* the aqueous cleavage of the Si-O bond of SiF3-OSi(OH)3 (a cluster model of SiO2) by HF2⁻, 2 further explicit waters, etchant at 1 mol/L, associative path: r2SCAN-D4/SMD//B3LYP-D4 (remark: this method missed its lab check; the vibrations don't confirm a saddle) G(TS1) − G(separated reactants) for Si–F formation at 25 °C 1.7 kJ mol⁻¹
* HF2⁻ attack on Si(SiH3)3–Br (molecular model of silicon after a halogen etch) in water with rupture of the Si–Br bond, explicit solvation by 4 further H2O, 1 mol dm⁻³ etchant, by an associative mechanism: ωB97M-V/SMD//B3LYP-D4 (remark: this method missed its lab check; no saddle was found, so a constrained structure stands in for it; in ωB97M-V/SMD it lies below a neighboring minimum, so is no barrier from that side) G(TS1) − G(separated reactants) for Si–F formation at 25 °C 14.9 kJ mol⁻¹
* the aqueous cleavage of the Si-N bond of Si(NH2)F2-N(SiH3)2 (a cluster model of silicon nitride) by H2PO4⁻, 3 further explicit waters, etchant at 1 mol/L, associative path: ωB97M-V/C-PCM//B3LYP-D4 (remark: this method missed its lab check; no saddle was found, so a constrained structure stands in for it) G(TS1) − G(separated reactants) for Si–O formation at 25 °C 30.8 kJ mol⁻¹
* aqueous Ge-Si scission with HF as the etching species (Ge(SiH3)(OH)F-SiH3 cluster for SiGe), explicit solvation by 3 further H2O, 1 mol dm⁻³ etchant, by an associative mechanism: ωB97M-V/C-PCM//B3LYP-D4 (remark: this method missed its lab check; in ωB97M-V/SMD it lies below a neighboring minimum, so is no barrier from that side) G(TS1) − G(separated reactants) for Ge–F bond formation with H transfer at 25 °C 30.4 kJ mol⁻¹
* cleavage of the Ge–Ge bond in the Ge cluster model GeH2(OH)-GeH3 by aqueous NH2O⁻, explicit solvation by 3 further H2O, 1 mol dm⁻³ etchant, by an associative mechanism: PBE0-D3(BJ)/SMD//B3LYP-D4 (remark: this method missed its lab check; no saddle was found, so a constrained structure stands in for it) G(TS1) − G(separated reactants) for Ge–O formation at 25 °C 28.9 kJ mol⁻¹
* Si-Si oxidation in the Si(SiH3)F2-SiH3 silicon cluster model by H2O2(aq), microsolvated by 6 additional H2O, c(etchant) = 1 mol/L, oxidation in multiple steps: LC-ωPBE-D3(BJ)/SMD//B3LYP-D4 (remark: this method missed its lab check; in ωB97M-V/SMD it lies below a neighboring minimum, so is no barrier from that side) G(TS1) − G(separated reactants) for Si–O bond formation with H transfer at 25 °C 28.2 kJ mol⁻¹
* Zr–O scission by 2 HF(aq) in the Zr(OH)3-OZr(OH)3 cluster representing ZrO2, pathway with the new ligand coordinating to the metal first, 3 additional explicit waters, preformed etchant complex at 1 mol/L: ωB97M-V/C-PCM//B3LYP-D4 (remark: this method missed its lab check; includes the metal's uptake of water; the metal may hold too few waters; forms with a further bridge, which can be much lower, were left out) G(TS1) − G(separated reactants) for Zr–F formation at 25 °C -100.5 kJ mol⁻¹, Gibbs free energy change at 25 °C from the separated reactants to the second intermediate, with the bond intact and a new non-water ligand on the metal center -181.0 kJ mol⁻¹, ΔG(TS3, Zr–F formation) vs. separated reactants at 25 °C -141.9 kJ mol⁻¹, free energy of intermediate 3 with respect to the isolated reactants at 25 °C (bond not yet cleaved, metal bearing a new group other than water) -231.8 kJ mol⁻¹
* SiH2(OH)-SnH3 + H2O2 reaction in water (Si–Sn bond oxidation, cluster model of SiGeSn), microsolvated by 3 additional H2O, c(etchant) = 1 mol/L, oxidation in multiple steps: LC-ωPBE-D3(BJ)/SMD//B3LYP-D4 (remark: this method missed its lab check; in ωB97M-V/SMD it lies below a neighboring minimum, so is no barrier from that side) Gibbs free energy of the first transition state (Si-O bond formation and 2 H transfers) relative to the separated reactants at 25 °C 70.6 kJ mol⁻¹, G_rel of the 2nd TS (2 H transfers, T = 25 °C, zero at isolated reactants) 70.0 kJ mol⁻¹